## elementary step RuO4* → RuO3* + O* on H-covered Ru(10-15) with 14.8 preadsorbed H atoms per nm², slab cell with a surface area of 1.35 nm²
harmonic transition-state theory on r2SCAN+rVV10//rev-vdW-DF2 results
remark: the same calculation in rev-vdW-DF2 missed its lab check on clean surfaces' barriers; the layer rearranges into a higher form than its reference, and a lower one may exist; the layer has a lower arrangement that the search missed; may be too fast, as any rise to the separated fragments isn't counted; further bonds break past the saddle
log10 k_fwd (s⁻¹) at 200 °C: 8.2
log10 k_fwd (s⁻¹) at 300 °C: 9.0
log10 k_fwd (s⁻¹) at 400 °C: 9.5

## Cl transfer from adsorbed Al(acac)Cl to the Al/Ru-terminated RuAl(110) surface to leave adsorbed Al(acac), acac: acetylacetonate
harmonic transition-state theory on rev-vdW-DF2 results
remark: this method missed its lab check on barriers
log10 k_fwd (s⁻¹) at 200 °C: 8.3
log10 k_fwd (s⁻¹) at 300 °C: 9.6
log10 k_fwd (s⁻¹) at 400 °C: 10.4
log10 k_b (s⁻¹ per site, unit coverages) at 300 °C: 12.4